Computed values

BaSrMgLaTe4 (P2/m) by PET-OMat-S (machine-learned potential) -> bulk elastic modulus 37 GPa
Ta₂VFe₃ (R-3m, no. 166) by SevenNet-0 (machine-learned potential) -> bulk elastic modulus 171 GPa
Ti2Nb3Co5 (P4/mmm) by r²SCAN -> bulk elastic modulus 212 GPa
V₆AlSn (Pm-3, no. 200) by r²SCAN -> bulk elastic modulus 169 GPa
ScTlSe2 (R-3m) by PET-OMat-S (machine-learned potential) -> bulk elastic modulus 43 GPa
TaMoCo (I4mm, no. 107) by PBEsol -> bulk elastic modulus 227 GPa
C₇H₃F₂N (P2₁/m, no. 11) by r2SCAN+D3(BJ) -> bulk elastic modulus 11 GPa
FeCo₂Sn (P4/mmm, no. 123) by PBEsol -> bulk elastic modulus 173 GPa
V₃Ta₂Al (P4/mmm, no. 123) by HSE06 -> bulk elastic modulus 180 GPa
Na₂SrSe₂ (P-3m1, no. 164) by PBEsol -> bulk elastic modulus 33 GPa
BaIrAlO₆ (P-31c, no. 163) by SevenNet-l3i5 (machine-learned potential) -> bulk elastic modulus 81 GPa
Mn₃Pt (Pm-3n, no. 223) by r²SCAN -> bulk elastic modulus 116 GPa [experimental value: Mn3Pt (Pm-3m): bulk modulus 111 GPa]
Ni₂Pd₈Ga (C2/m, no. 12) by PET-OMat-S (machine-learned potential) -> bulk elastic modulus 164 GPa
Hf₈Ru₃Au (P4/mmm, no. 123) by PBEsol -> bulk elastic modulus 158 GPa
HgGaSbSe (R3m) by PBEsol -> bulk elastic modulus 51 GPa
TaNb5C3Se6 (Cm) by rVV10 -> bulk elastic modulus 67 GPa